Simulation summary

crystal & symmetry & case & functional & result & experimental value \\
\hline
triclinic Ir₂Co₁₃ & P1̄ & double counting: fixed, kelvin: 300 & r2SCAN+DMFT at 300 K with a fixed double counting, paramagnetic & DMFT bandgap Eg in the PM phase 0.0 eV & - \\
Mn2As & P4/nmm & double counting: fixed, kelvin: 600 & r2SCAN+DMFT at 600 K with a fixed double counting, paramagnetic & DMFT bandgap Eg in the PM phase 0.0 eV; DMFT long-time local moment along one axis in the paramagnetic state, maximum over sites 3.70 Bohr magnetons; maximum DMFT instantaneous local moment √⟨m_z²⟩ 3.83 Bohr magnetons & - \\
γ′-Ni3Al & Pm-3m & double counting: fixed, kelvin: 600 & r2SCAN+DMFT at 600 K with a fixed double counting, paramagnetic & DMFT bandgap Eg in the PM phase 0.0 eV & Ni3Al (Cu3Au type, Pm-3m): band gap 0 eV (a metal, no gap) \\
hexagonal Co₅Y & P6/mmm & double counting: fixed, kelvin: 600 & r2SCAN+DMFT at 600 K with a fixed double counting, paramagnetic & DMFT bandgap Eg in the PM phase 0.0 eV; DMFT long-time local moment along one axis in the paramagnetic state, maximum over sites 0.64 Bohr magnetons; maximum DMFT instantaneous local moment √⟨m_z²⟩ 1.51 Bohr magnetons & - \\